Computed values

r2SCAN+rVV10//rev-vdW-DF2 predicts that Ru(cyclo-CCHCHCHCH)* → Ru* + cyclo-CCHCHCHCH* on Ru(0001) (remark: the same calculation in rev-vdW-DF2 missed its lab check) has an activation energy (E_a) relative to the adsorbed reactant state of 0.89 eV.

r2SCAN+rVV10//rev-vdW-DF2 gives CH₂CHO(ads) → CH₂CO(ads) + H(ads) on the Mo(110) surface (remark: the same calculation in rev-vdW-DF2 missed its lab check) an activation energy (E_a) relative to the adsorbed reactant state of 0.58 eV.